## isolated neutral P–Cd atom pair, in the lowest electronic state located
scalar-relativistic r2SCAN results
highest occupied orbital energy (2 Å apart): -4.76 eV
highest occupied orbital energy (2.2 Å apart): -4.55 eV
highest occupied orbital energy (2.4 Å apart): -4.73 eV
highest occupied orbital energy (2.6 Å apart): -4.90 eV

## isolated neutral W–Re atom pair, in the lowest electronic state located
scalar-relativistic r2SCAN results
highest occupied orbital energy (0.45 Å apart): -3.37 eV
highest occupied orbital energy (0.5 Å apart): -3.61 eV
highest occupied orbital energy (0.6 Å apart): -3.14 eV
highest occupied orbital energy (0.7 Å apart): -3.10 eV
highest occupied orbital energy (0.8 Å apart): -3.66 eV
highest occupied orbital energy (0.9 Å apart): -3.76 eV

## isolated neutral Fe–Hf atom pair, in the lowest electronic state located
scalar-relativistic r2SCAN results
highest occupied orbital energy (0.7 Å apart): -2.79 eV
highest occupied orbital energy (0.8 Å apart): -3.41 eV
highest occupied orbital energy (0.9 Å apart): -3.54 eV
highest occupied orbital energy (1 Å apart): -3.61 eV
highest occupied orbital energy (1.1 Å apart): -3.65 eV
highest occupied orbital energy (1.2 Å apart): -3.73 eV

## isolated neutral Sn–Xe atom pair, in the lowest electronic state located
scalar-relativistic r2SCAN results
highest occupied orbital energy (2.4 Å apart): -3.86 eV
highest occupied orbital energy (2.6 Å apart): -3.93 eV
highest occupied orbital energy (2.8 Å apart): -4.01 eV
highest occupied orbital energy (3 Å apart): -4.08 eV
highest occupied orbital energy (3.25 Å apart): -4.16 eV